With r2SCAN+rVV10, we obtain for LaYC (C2/m) a main component V<sub>zz</sub> of the EFG tensor at C of 0.60 ×10²¹ V/m² and an EFG asymmetry (C) of 0.25.

With r2SCAN meta-GGA, we obtain for Sc<sub>2</sub>BiP (R-3m) a main component V<sub>zz</sub> of the EFG tensor at Sc of -0.09 ×10²¹ V/m², an EFG asymmetry (Sc) of 0.00, an absolute value of the nuclear quadrupole coupling constant of scandium of 0.473 MHz, a maximum scandium nuclear quadrupole resonance (NQR) frequency of 0.101 MHz, a main component V<sub>zz</sub> of the EFG tensor at Bi of -16.2 ×10²¹ V/m² and an EFG asymmetry (Bi) of 0.00.

With r2SCAN+rVV10, we obtain for CsTlAs (C2/m) a main component V<sub>zz</sub> of the EFG tensor at As of 17.0 ×10²¹ V/m², an EFG asymmetry (As) of 0.58, an absolute value of the nuclear quadrupole coupling constant of arsenic of 128 MHz and a maximum arsenic nuclear quadrupole resonance (NQR) frequency of 67.6 MHz.

With r2SCAN meta-GGA, we obtain for Sc3Rh2PdGa3 (P-62m) a main component V<sub>zz</sub> of the EFG tensor at Pd of 5.11 ×10²¹ V/m², an EFG asymmetry (Pd) of 0.00, an absolute value of the nuclear quadrupole coupling constant of palladium of 81.5 MHz, a maximum palladium nuclear quadrupole resonance (NQR) frequency of 24.5 MHz, a main component V<sub>zz</sub> of the EFG tensor at Ga of 4.04 ×10²¹ V/m² and an EFG asymmetry (Ga) of 0.34.

With r2SCAN meta-GGA, we obtain for Ca<sub>2</sub>TiNbN<sub>4</sub> (P2/m) a main component V<sub>zz</sub> of the EFG tensor at Ti of 0.70 ×10²¹ V/m², an EFG asymmetry (Ti) of 0.83, an absolute value of the nuclear quadrupole coupling constant of titanium of 4.18 MHz, a maximum titanium nuclear quadrupole resonance (NQR) frequency of 0.830 MHz, a main component V<sub>zz</sub> of the EFG tensor at Nb of 1.90 ×10²¹ V/m² and an EFG asymmetry (Nb) of 0.70.

Calculations on Y2RhCuGa4 (Amm2) with r2SCAN meta-GGA yield a main component V<sub>zz</sub> of the EFG tensor at Rh of 4.25 ×10²¹ V/m², an EFG asymmetry (Rh) of 0.82, a main component V<sub>zz</sub> of the EFG tensor at Cu of 2.58 ×10²¹ V/m², an EFG asymmetry (Cu) of 0.20, an absolute value of the nuclear quadrupole coupling constant of copper of 13.7 MHz and a maximum copper nuclear quadrupole resonance (NQR) frequency of 6.91 MHz.

With r2SCAN meta-GGA, we obtain for Ag<sub>9</sub>Zn<sub>2</sub>Sn (P4/mmm) a main component V<sub>zz</sub> of the EFG tensor at Zn of 0.72 ×10²¹ V/m², an EFG asymmetry (Zn) of 0.00, an absolute value of the nuclear quadrupole coupling constant of zinc of 2.13 MHz, a maximum zinc nuclear quadrupole resonance (NQR) frequency of 0.638 MHz, a main component V<sub>zz</sub> of the EFG tensor at Sn of 1.19 ×10²¹ V/m² and an EFG asymmetry (Sn) of 0.00.

Calculations on C<sub>10</sub>H<sub>8</sub>N<sub>2</sub>O (P-1) with r2SCAN+rVV10 yield a main component V<sub>zz</sub> of the EFG tensor at O of 14.4 ×10²¹ V/m², an EFG asymmetry (O) of 0.09, an absolute value of the nuclear quadrupole coupling constant of oxygen of 8.90 MHz and a maximum oxygen nuclear quadrupole resonance (NQR) frequency of 2.67 MHz.

Calculations on TiVS<sub>4</sub> (C2/m) with r2SCAN+rVV10 yield a main component V<sub>zz</sub> of the EFG tensor at Ti of -2.85 ×10²¹ V/m², an EFG asymmetry (Ti) of 0.58, an absolute value of the nuclear quadrupole coupling constant of titanium of 17.0 MHz, a maximum titanium nuclear quadrupole resonance (NQR) frequency of 3.52 MHz, a main component V<sub>zz</sub> of the EFG tensor at V of 3.38 ×10²¹ V/m² and an EFG asymmetry (V) of 0.17.

With r2SCAN meta-GGA, we obtain for Zn11InGa (C2/m) a main component V<sub>zz</sub> of the EFG tensor at In of 10.7 ×10²¹ V/m², an EFG asymmetry (In) of 0.60, an absolute value of the nuclear quadrupole coupling constant of indium of 200 MHz, a maximum indium nuclear quadrupole resonance (NQR) frequency of 32.3 MHz, a main component V<sub>zz</sub> of the EFG tensor at Ga of 2.90 ×10²¹ V/m² and an EFG asymmetry (Ga) of 0.92.

Calculations on MnCo<sub>3</sub>Zn (Cmcm) with r2SCAN meta-GGA yield a main component V<sub>zz</sub> of the EFG tensor at Mn of -0.98 ×10²¹ V/m², an EFG asymmetry (Mn) of 0.21, an absolute value of the nuclear quadrupole coupling constant of manganese of 7.79 MHz, a maximum manganese nuclear quadrupole resonance (NQR) frequency of 2.32 MHz, a main component V<sub>zz</sub> of the EFG tensor at Zn of -0.20 ×10²¹ V/m² and an EFG asymmetry (Zn) of 0.03.

Calculations on KAcSnS<sub>4</sub> (P2<sub>1</sub>/m) with r2SCAN+rVV10 yield a main component V<sub>zz</sub> of the EFG tensor at K of 0.45 ×10²¹ V/m², an EFG asymmetry (K) of 0.68, an absolute value of the nuclear quadrupole coupling constant of potassium of 0.654 MHz, a maximum potassium nuclear quadrupole resonance (NQR) frequency of 0.351 MHz, a main component V<sub>zz</sub> of the EFG tensor at Ac of 20.4 ×10²¹ V/m² and an EFG asymmetry (Ac) of 0.95.

With r2SCAN meta-GGA, we obtain for CaBe(PO4)F (P21/c) a main component V<sub>zz</sub> of the EFG tensor at Ca of -1.59 ×10²¹ V/m², an EFG asymmetry (Ca) of 0.97, an absolute value of the nuclear quadrupole coupling constant of calcium of 1.57 MHz, a maximum calcium nuclear quadrupole resonance (NQR) frequency of 0.302 MHz, a main component V<sub>zz</sub> of the EFG tensor at Be of 0.159 ×10²¹ V/m² and an EFG asymmetry (Be) of 0.95.

With r2SCAN+rVV10, we obtain for CsRe<sub>3</sub>S<sub>4</sub>Br<sub>2</sub> (P2<sub>1</sub>/c) a main component V<sub>zz</sub> of the EFG tensor at Cs of -5.33 ×10²¹ V/m², an EFG asymmetry (Cs) of 0.76, an absolute value of the nuclear quadrupole coupling constant of cesium of 0.442 MHz and a maximum cesium nuclear quadrupole resonance (NQR) frequency of 0.089 MHz.

With r2SCAN+U, we obtain for Cs2KUBr6 (Fm-3m) a main component V<sub>zz</sub> of the EFG tensor at Cs of 0.00 ×10²¹ V/m², a main component V<sub>zz</sub> of the EFG tensor at K of 0.00 ×10²¹ V/m², a main component V<sub>zz</sub> of the EFG tensor at U of 0.00 ×10²¹ V/m², a main component V<sub>zz</sub> of the EFG tensor at Br of 4.28 ×10²¹ V/m², an EFG asymmetry (Br) of 0.00 and an absolute value of the nuclear quadrupole coupling constant of bromine of 32.0 MHz.

With r2SCAN meta-GGA, we obtain for Mg<sub>4</sub>RhGa (C2/c) a main component V<sub>zz</sub> of the EFG tensor at Rh of -13.6 ×10²¹ V/m², an EFG asymmetry (Rh) of 0.02, a main component V<sub>zz</sub> of the EFG tensor at Ga of 5.59 ×10²¹ V/m², an EFG asymmetry (Ga) of 0.02, an absolute value of the nuclear quadrupole coupling constant of gallium of 23.1 MHz and a maximum gallium nuclear quadrupole resonance (NQR) frequency of 11.6 MHz.